intergranular diffusion of Fe along the Σ5 (310)[001] symmetrical tilt boundary in fcc Cu; r2SCAN meta-GGA (remark: this method missed its lab check); energy difference between substitutional Fe and the most stable state of Fe there: 0.00 eV; relative energy of the substitutional Fe–vacancy pair on Cu sites, referenced to the most stable Fe state there: 0.69 eV; energy penalty for Fe as an interstitial or interstitialcy relative to its most stable state there: 0.30 eV